DFT results

[ωB97M-V//r2SCAN+rVV10] a-HfO2 with a surface OH coverage of 6.7 per nm², reaction Hf(NO3)4 → Hf(NO3)3* + NO3* at a full inhibitor layer of acetic acid (bound by AcOH + OH* → C2H3O2* + H2O; 6.7 per nm²), less one molecule per cell,, lateral cell area: 1.19 nm² (remark: not checked against measurements; an unconfirmed saddle; one patch of a glass that a learned potential made): transition-state energy (relative to the separated reactants) = -0.25 eV, activation barrier (from the adsorbed state) = 1.45 eV, shift of the transition-state energy by the inhibitor (inhibited less uninhibited surface, each at its best site) = 2.13 eV